DFT results

| Formula | Symmetry | Case | Theory | Remark | Surface energy γ [J/m^2] |
|---|---|---|---|---|---|
| YMn₄Si₂ | No. 65 | (110) surface plane, slab thickness = 14.7 Å | PBEsol | - | 2.73 |
| TaSi₂C₃ | No. 119 | (100) surface plane, slab thickness = 4.8 Å | MS1 | doubtful: it includes the strain energy of another functional's geometry | 1.99 |